| compound | symmetry | case | method | remark | isotropic HFCC of ²⁹Si [MHz] | anisotropic HF interaction constant b for ²⁹Si (defined by A∥ = a + 2b) [MHz] |
|---|---|---|---|---|---|---|
| diamond cubic Si | - | (v_{Si} + Sn_{Si}) complex, charge -1, spin 1/2, about C2h symmetry, nucleus: Si with 4 Si at 2.35 to 2.36 Å, 3.89 Å from the atom with the most spin, mean of 4 alike | DD-PBE0 on HSE06 geometries | sensitive to the k-mesh; the isotropic part lacks core polarization | -7.80 | -2.23 |
| 4H-SiC | P63mc | Ti on Si's site next to a vacancy of C, 4H polytype, charge +1, spin 1/2, on the hexagonal site of C and the quasi-cubic site of Si, about Cs symmetry, nucleus: Si with 4 C at 1.89 to 1.91 Å, 3.37 Å from the atom with the most spin | r2SCAN on HSE06 geometries | the isotropic part lacks core polarization | -12.5 | -0.74 |